A Nb interstitial in diamond cubic Si (No. 227) (charge 0, spin 1/2, about C3v symmetry, nucleus: Si with 4 Si at 2.35 to 2.48 Å and 1 Nb at 2.74 Å, 2.74 Å from the atom with the most spin, mean of 3 alike) was studied in r2SCAN on HSE06 geometries (remark: sensitive to the k-mesh; the isotropic part lacks core polarization), where its isotropic hyperfine interaction with the ²⁹Si nucleus equals -13.0 MHz and its ²⁹Si anisotropic hyperfine parameter b (with A∥ = a + 2b) equals -9.56 MHz.